Task: estimate the r2SCAN+rVV10 result for ZrPdTe₃ [P2₁/m].
Answer: λ_dip (reflectance) 680 nm and R at the reflectance dip 37 %

Q: What does r2SCAN+U shifted to the HSE06 gap give for ULi₂Cl₅ [Pmmn]?
A: The threshold energy for direct absorption of 1 per micrometer is 3.08 eV, the computed E_onset − Eg is 0.02 eV, the threshold energy for direct absorption of 10 per micrometer is 3.26 eV, the 589 nm absorption coefficient due to k-conserving transitions is 0.00 per μm and the theoretical maximum power conversion efficiency of a 0.5 μm thick solar cell from direct absorption is 3.2 %.

Task: estimate the DFT (r2SCAN) result for Tl₂Li₅ [R-3m].
Answer: DOS at EF 0.33 per eV per atom

Task: estimate the DFT (r2SCAN) result for ZrNb2Ge [Cmcm].
Answer: spectral reflectance R(λ) at 450 nm 51 %, spectral reflectance R(λ) at 550 nm 55 %, spectral reflectance R(λ) at 633 nm 58 % and spectral reflectance R(λ) at 650 nm 59 %

Q: What does DFT (r2SCAN) give for AlZnCu₂Se₄ [I-42m] (remark: metallic, and in good metals electrons carry most of the heat)?
A: The Pugh's ratio B/G is 2.99, the P-wave velocity VP is 4.44 km s⁻¹, the shear sound velocity is 2.14 km s⁻¹, the mean acoustic wave velocity is 2.40 km s⁻¹, the Debye temp. is 257 K and the amorphous limit of the lattice thermal conductivity is 0.63 W/mK.

Q: What does DFT (r2SCAN) give for Al₄FeBa [Pmma]?
A: The magnetization M is 0.00 μB/atom.

Q: What does DFT (r2SCAN) give for Cr₃Mo₂B₄ [P2₁/c] (remark: metallic, and in good metals electrons carry most of the heat)?
A: The Pugh's ratio B/G is 1.58, the P-wave velocity VP is 8.45 km s⁻¹, the shear sound velocity is 4.95 km s⁻¹, the mean acoustic wave velocity is 5.49 km s⁻¹, the Debye temp. is 771 K and the amorphous limit of the lattice thermal conductivity is 2.3 W/mK.

Q: What does DFT (r2SCAN) give for In₃ZnPd₄ [P4/mmm]?
A: The K0 is 139 GPa.